First-principles data

Calculations on one impact of a neutral 25 eV Ar atom on Si(100)-(2×1) with F-saturated dimers (1 F on each dimer Si) (incident along the normal, on a line that passes 1.31 Å from Si 2.5 Å below the top and 0.63 Å from Si 3.9 Å below the top, slab at 0 K, depths below the host's highest atom, negative above it) with r2SCAN molecular dynamics (remark: one trajectory, not a mean) yield a projectile depth position (t = 37.4 fs) of -0.10 angstrom, a projectile depth position (t = 43.9 fs) of 0.55 angstrom, a projectile depth position (t = 54.1 fs) of 1.44 angstrom, a projectile depth position (t = 69.5 fs) of 2.30 angstrom, a projectile depth position (t = 215.6 fs) of 3.98 angstrom and a projectile depth position (t = 377.6 fs) of 2.25 angstrom.
With r2SCAN molecular dynamics, we obtain for one impact of a neutral 4 eV Xe atom on clean Pt(111) (approach at 45° from perpendicular, extrapolated incoming path passing two first-layer Pt atoms at 1.84 and 1.91 Å, target temperature 0 K, depth increasing inward from the highest host atom) (remark: one trajectory, not a mean) a projectile depth position (t = 142.7 fs) of -2.08 angstrom, a projectile depth position (t = 172.7 fs) of -2.03 angstrom, a projectile depth position (t = 244.7 fs) of -2.50 angstrom, a projectile depth position (t = 316.7 fs) of -3.23 angstrom, a projectile depth position (t = 388.7 fs) of -3.97 angstrom and a projectile depth position (t = 460.7 fs) of -4.68 angstrom.